Simulation summary

CoAl (space group Pm-3m), free-standing 0.78 nm diameter [100] nanowire, 12 atoms per repeat, as Al6Co6, 300 K, current along the wire / RPBE on rescaled PBEsol geometries (remark: not checked against measurements) / ballistic conductance (Fermi level shifted by -0.2 eV) 8.07 G₀ / ballistic conductance (Fermi level shifted by -0.1 eV) 7.40 G₀ / ballistic conductance (Fermi level shifted by +0.1 eV) 5.70 G₀ / ballistic conductance (Fermi level shifted by +0.2 eV) 4.30 G₀
polar o-phase (Pca21) HfO2 (111) layer between two grounded Pt (111) contacts, tFE = 6 cation layers, Pt (fcc) strained to the FE, abrupt interfaces, single domain, P referenced to Fm-3m fluorite / RPBE on r2SCAN+rVV10 geometries (remark: the same calculation in r2SCAN+rVV10 missed its lab check; an electrode reconstructed; includes any change in the interface's bonding) / change in the electron barrier on polarization switching (pointing away from the electrode minus toward it) -0.11 eV
carbon-doped oxide (SiCOH) with one CH3 per Si (amorphous Si22C22O33H66 model), reaction Si-O + NH3 → Si-NH2 + H-O of one molecule with one Si-O bond, site selected for a low-energy activated complex, Si–O distance 1.63 Å, first shell of 3 O and 1 C for the attacked Si and 2 Si for the leaving O, Si–O–Si = 140° / r2SCAN+rVV10 (remark: this method missed its lab check on reaction energies; the glass is a bond-switching model) / free energy of reaction (each gas at 1 bar, 25 °C) 0.80 eV / free energy of reaction (each gas at 1 bar, 400 °C) 1.40 eV / free energy of reaction (each gas at 1 bar, 900 °C) 2.16 eV
InGaZnO4 in a low-density amorphous state at 4.75 g/cm³, Zn atom (with a share of the trapped electrons; neighbours O at 1.93, 2.00 and 2.00 Å; nearest metal In at 2.49 Å; 2.43 Å from the defect) at interstitial H (charge -1; as a hydroxyl; nearest metals Zn at 2.4 Å, In at 2.7 Å, In at 2.8 Å, Zn at 2.9 Å and In at 2.9 Å) / LAK ΔSCF on r2SCAN geometries (remark: not checked against measurements; a learned potential made the glass; metals trap two of the electrons, and in HSE06 such forms are almost never as stable as charge +1; includes a lasting rearrangement of the glass; without the cell's charged background, about 0.2 eV higher per unit of positive charge) / core-level Zn 2p binding-energy shift (relative to its element's mean in the defect-free film) -0.38 eV
wurtzite AlN with Sc on 25% of the cation sites, (0001) film at -1% biaxial strain, one quasi-random Al36Sc12N48 cell / DFT-r2SCAN (remark: the same calculation in r2SCAN+rVV10 missed its lab check) / optical permittivity perpendicular to c 4.75 / optical permittivity along c 4.97
Ga2O3 with an amorphous structure, Ga atom (bonded to 5 O at 1.86 to 2.10 Å), defect-free quenched configuration #4 / HSE06 on r2SCAN geometries (remark: such values missed their lab check; a learned potential made the glass) / quadrupole coupling C_Q of ⁷¹Ga -21.5 MHz
I2(ads) on IrSi(011) (b < a < c setting) with outermost Si layer / detailed balance with unit sticking on rev-vdW-DF2 (remark: this method missed its lab check on binding energies; some starts fell apart, so it may be short-lived) / log10 of the desorption rate constant in s⁻¹ (200 °C) 4.0 / log10 of the desorption rate constant in s⁻¹ (300 °C) 5.9 / log10 of the desorption rate constant in s⁻¹ (400 °C) 7.3
gaseous Sb(vinyl)Cl2⁺, doublet, cation of: dichloro(vinyl)antimony / ωB97X-D3(BJ) / zero-point energy 1.206 eV / lowest harmonic wavenumber 73 cm-1 / highest harmonic wavenumber 3245 cm-1
reaction TiCp2* → Ti(cyclo[CCHCHCHCH])(Cp)* + H* on Al-terminated Al3Ti(110) / harmonic transition-state theory on optB88-vdW//rev-vdW-DF2 (remark: the same calculation in rev-vdW-DF2 missed its lab check on barriers; the barrier may be too low, as DFT didn't follow the whole path) / log10 of the backward rate constant in s⁻¹ (300 °C, per site at unit coverages) 3.4
gas-phase ligand-exchange reaction Ir(CH2CHCH2)(CO)3 + SiH2Cl2 → IrCl(CO)3 + SiH2ClCH2CHCH2 / CCSD(T)//ωB97X-D3(BJ) (remark: not checked against measurements) / reaction enthalpy at 298 K 35.6 kJ/mol
MFM capacitor at V = 0 (film: Pca21 Hf0.5Zr0.5O2 (001), both electrodes: TiN (111) with Ti termination), film: 8 cation layers of ordered alloy, electrodes: rock-salt TiN strained to film, model: abrupt and single-domain, P reference: cubic fluorite, top interface: 1/2 O added per outermost cation, P direction: toward top / PBEsol with a finer k-mesh on r2SCAN+rVV10 geometries (remark: not checked against measurements; the reference film became distorted at an interface; includes any change in the interface's reconstruction) / energy change from the stoichiometric interface (relative to O2 at 0 K, uncorrected) -5.07 eV per O added
the gas-phase oxidative addition Ru(Me-amd)2(CO) + H2O → RuH(Me-amd)2(OH)(CO), Me-amd: N,N'-dimethylacetamidinate / transition-state theory with Eckart tunneling on ωB97M-V//ωB97X-D3(BJ) (remark: this method missed its lab check on rates; part of the path wasn't followed, so the barrier may be higher; may be far slower at low pressure) / log10 of the rate constant in cm³ molecule⁻¹ s⁻¹ (100 °C, high-pressure limit) -26.7 / log10 of the rate constant in cm³ molecule⁻¹ s⁻¹ (200 °C, high-pressure limit) -24.0 / log10 of the rate constant in cm³ molecule⁻¹ s⁻¹ (300 °C, high-pressure limit) -22.2 / log10 of the rate constant in cm³ molecule⁻¹ s⁻¹ (400 °C, high-pressure limit) -20.8
H interstitial in 1:1:2 (In:Ga:Zn) amorphous In-Ga-Zn oxide / DFT-HSE06 (remark: a learned potential made the glass; not checked against measurements; the RPA puts such levels lower in energy) / standard deviation over samples of the transition level (+1/-1, between each charge's most stable site, counting only the hydride at -1) 0.13 eV
alpha-quartz SiO2 (space group P3221), interstitial Fe, net spin 3 μB at charge -1 and 2 μB at charge -2, in a metastable form at charge -2 / DFT-HSE06 (remark: one vibration describes it poorly; such values missed their lab check) / Huang Rhys factor (charge -1, from the geometry of charge -2) 34 / effective phonon energy (charge -1, along the -1/-2 configuration coordinate) 31 meV / effective phonon energy (charge -2, along the -1/-2 configuration coordinate) 29 meV / emission width at 0 K (hole capture at charge -2) 0.50 eV
amorphous In2O3, O atom (neighbours In at 2.16 Å (which has 5 O), In at 2.19 Å (5 O), In at 2.19 Å (3 O), In at 2.29 Å (5 O); 3.61 Å from the defect) at an O vacancy holding one H (charge 0; as H on metal; the missing O was bonded to 3 In; nearest metals In at 2.1 Å, In at 2.5 Å, In at 2.5 Å, In at 3.3 Å and In at 3.6 Å) / LAK on r2SCAN geometries (remark: a learned potential made the glass; it may ionize in a larger cell; this form is never the stable one in HSE06) / net s spin on the atom (in its PAW sphere) 0.006 electrons / net p spin on the atom (in its PAW sphere) 0.045 electrons
free-standing (100) slab of tetragonal (P42/nmc) Hf0.5Zr0.5O2 with 8 cation layers, alternating Hf/Zr planes, 2 F substituting for each of 2 O per 37 Å² per side, indexed to a 3.6 × 3.6 × 5.2 Å cell / r2SCAN+rVV10 (remark: not checked against measurements; it may have no barrier to the lower form; only metastable; the k-mesh can miss a band edge) / ionisation energy (mean of both faces) 9.88 eV / electron affinity (mean of both faces) 4.93 eV / calculated band gap (counting any surface states) 5.0 eV
diamond cubic Si (space group Fd-3m), C on Si's site next to Zn on Si's site, charge -1, spin 1/2, about Cs symmetry, nucleus: Si with 4 Si at 2.36 to 2.37 Å, 3.88 Å from the atom with the most spin, mean of 2 alike / DFT-HSE06 (remark: the isotropic part lacks core polarization) / isotropic ²⁹Si hyperfine coupling a -7.84 MHz / axial ²⁹Si hyperfine coupling b (A∥ = a + 2b) -2.37 MHz
bare Al(111), surface Al atom (bonded to 6 Al, and to Cl of the adsorbate; 0.3 Å above the adsorbate-free surface's top heavy atom) beside the adsorbed product of the step HfCl4 → HfCl3* + Cl*, coverage 0.91 per nm² / r2SCAN+rVV10 (remark: the product may have lower forms) / shortest bond length Al-Al 2.85 Å / longest bond length Al-Al 2.86 Å / bond length Al-Cl (to the adsorbate) 2.18 Å
isolated Zn atom on a suspended pristine 1T-HfS2 monolayer / rev-vdW-DF2 on r2SCAN+rVV10 geometries (remark: not checked against measurements; may not be converged) / barrier to pass through the sheet from where it lands 3.42 eV
(01-12) facet of InF3, reaction InBr* + F* + HBr(g) → InBr2* + HF(g) at a top In atom (originally bonded to 6 F), periodic surface cell, 1.17 nm² in area / HSE06-D3(BJ)//r2SCAN+rVV10 (remark: not checked against measurements; a state may be metastable) / reaction energy of the ligand's uptake -0.21 eV
hexagonal Ti (space group P63/mmc), midpoint of the slip by 1/3[1-100] on (0001), using a short periodic cell / PBEsol on r2SCAN geometries (remark: not checked against measurements) / generalized stacking fault energy 342 mJ/m²
gas-phase reaction MoOCl4 + Si(OH)(CH3)(OSiH3)2 → Mo(OSi(CH3)(OSiH3)2)(OH)Cl4, second reactant: a molecular model of a silanol beside a methyl; surface modeled: a low-k organosilicate / PW6B95-D3(BJ)//ωB97X-D3(BJ) (ωB97X-V for some structures) (remark: not checked against measurements) / activation enthalpy at 298 K (from separated reactants, singlet path) 76.8 kJ/mol
the aqueous cleavage of the Si-N bond of Si(NH2)3-NH2 (a cluster model of silicon nitride) by HO2⁻ (keeping its O-O bond), 3 further explicit waters, etchant at 1 mol/L, associative path / ωB97M-V/SMD//B3LYP-D4 (remark: this method missed its lab check; the change with temperature is unreliable; ωB97M-V's Si-N barriers are far below those from measured etch rates) / Gibbs energy barrier at 80 °C (largest rise from the reactants or any minimum reached first) 60.0 kJ/mol / log10 of the Eyring rate per bond in s⁻¹ (80 °C, 1 mol/L of etchant) 4.0
amorphous HfO2 with 6.7 OH per nm², reaction Ru(PhEt)(Et-chd) → Ru(PhEt)* + Et-chd (Ru(PhEt)(Et-chd) = (1-ethyl-1,4-cyclohexadiene)(ethylbenzene)ruthenium), 1.19 nm² cell / r2SCAN+rVV10 (remark: this method missed its lab check on barriers; a higher saddle may lie on the way; a lower path may exist; a structure isn't fully relaxed; crowded by its periodic images; one patch of a glass that a learned potential made; the saddle may be that of another motion) / activation barrier (from the adsorbed state) 2.55 eV
amorphous In-Zn-O with In:Zn = 1:1, O atom (bonded to 2 In and 2 Zn; 2.94 Å from the defect) at interstitial H (charge -1; as a hydroxyl; nearest metals Zn at 2.7 Å, In at 2.7 Å, In at 2.8 Å, Zn at 2.8 Å and In at 3.0 Å) / HSE06 on r2SCAN geometries (remark: such values missed their lab check; a learned potential made the glass; it may ionize in a larger cell; metals trap two of the electrons, and in HSE06 such forms are almost never as stable as charge +1; includes a lasting rearrangement of the glass) / quadrupole coupling C_Q of ¹⁷O -3.37 MHz
clean Si0.75Ge0.25(001)-2×1, band of the Si-Si stretch of SiH2 bonded to two Si (mixed with the motion of the slab's own bonds; Si-Si stretch of SiH2 bonded to Si; one mode per cell) at the reacting site after the step Si2H6(g) → Si2H5* + H* (at the two atoms of one dimer (bare Si and bare Si)), computational cell 2.4 nm² in area / rev-vdW-DF2 (remark: the product may have lower forms) / harmonic wavenumber 444 cm-1
amorphous porous organosilicate (SiCOH) with a 2:3 molar ratio of methyl groups to silicon (Si27C18O45H54 structural model), one Kr atom, at the bottleneck in one periodic cell, closest contact 2.95 Å between Kr of the gas and H of the glass, opening centred 2.49 Å from the nearest atom of the undisturbed structure / transition-state theory on r2SCAN+rVV10 (remark: not checked against measurements; the glass is a bond-switching model; uncertain by an order of magnitude or more; a real film may be far more permeable) / log10 of the permeability in mol/(m s Pa) (that cell's, dilute gas, 25 °C) -11.9 / log10 of the permeability in mol/(m s Pa) (that cell's, dilute gas, 200 °C) -12.5 / log10 of the permeability in mol/(m s Pa) (that cell's, dilute gas, 400 °C) -12.8
second transition state in the aqueous oxidation of the Si-C bond of Si(OH)3-CH2SiH3 (a cluster model of SiC or SiCO) by HO2⁻, 3 further explicit waters, etchant at 1 mol/L, multistep oxidation; at this point: C-O forms, Si-C breaks, O-O breaks and H transfer / ωB97M-V/SMD//B3LYP-D4 (remark: probably too high, as this functional overestimates saddles with a long O-O bond) / Si-C Wiberg bond order (bond to the leaving group) 0.42 / intrinsic atomic orbital charge on the central Si 1.83 e / intrinsic atomic orbital charge on the leaving C -0.98 e
regular Si-O bond near the interface of SiO2 on Si0.75Ge0.25(001) strained to Si, 0.6 Å into the Si0.75Ge0.25 from interface 1, total charge 0, reaction: Si-O + H2O → Si-OH + H-O / r2SCAN + harmonic transition-state theory (remark: one path at one site in one model; only H's modes are counted; no tunnelling; not checked against measurements) / kinetic isotope effect on the forward rate, hydrogen over deuterium (at 125 °C) 4.0 / kinetic isotope effect on the forward rate, hydrogen over deuterium (at 400 °C) 2.5
polar orthorhombic (Pca21) Hf0.5Zr0.5O2 with Ti on 6.25% of the cation sites, zero stress, single Hf15Zr15Ti2O64 SQS, lowest-energy unconstrained switching path found, 32 f.u. reversed / r2SCAN+rVV10 (remark: not checked against measurements) / switching barrier 51.5 meV per formula unit
gas-phase DEA reaction HfHCl3 + e⁻ → HfCl3⁻ + H / B2GP-PLYP-D3(BJ)//ωB97X-D3(BJ) (remark: not checked against measurements) / thermochemical threshold energy at 0 K 1.86 eV
hexagonal CaPt5 (space group P6/mmm) / PBEsol + Boltzmann transport (remark: the same calculation in r2SCAN missed its lab check) / electron mean free path at 295 K, as ρλ over the phonon-limited resistivity (along a) 7.16 nm / electron mean free path at 295 K, as ρλ over the phonon-limited resistivity (along c) 6.82 nm / current-weighted electron mean free path at 295 K (along a) 7.97 nm / current-weighted electron mean free path at 295 K (along c) 7.52 nm